monoclinic HfO2 (space group P21/c, No. 14), La_Hf–C_O pair, 3-fold Hf-coordinated O site, mean distance 2.08 Å, total magnetic moment 1 μB for q = +2 and 2 μB for q = +1, metastable configuration for q = +1; HSE06 + one-dimensional multiphonon theory (remark: it has rearranged away from the named sites; one charge is never the lowest (negative U); other routes probably dominate; such values missed their lab check badly, and real capture can be far faster); direct multiphonon capture cross-section at 300 K (electron capture at charge +2) 4e-15 cm²; direct multiphonon capture cross-section at 150 K (electron capture at charge +2) 3.9e-15 cm²; direct multiphonon capture cross-section at 450 K (electron capture at charge +2) 4.8e-15 cm²; direct multiphonon capture coefficient at 300 K (electron capture at charge +2) 3.8e-08 cm³/s; activation energy of the capture cross-section near 300 K (electron capture at charge +2) 0.01 eV